First-principles data

Q: What does HSE06-D3(BJ) on r2SCAN+rVV10 geometries give for a parallel bilayer of H-WTe2 on HfS2 in AbC BcB stacking (stacking notation starts at the bottom, capitals mark anions, common in-plane lattice imposed on the layers) (remark: not checked against measurements; rough, as the gap is nearly or fully closed; sensitive to the layer spacing, which this method didn't relax)?
A: The energy relative to AbC AbA stacking is 14.29 meV per unit cell.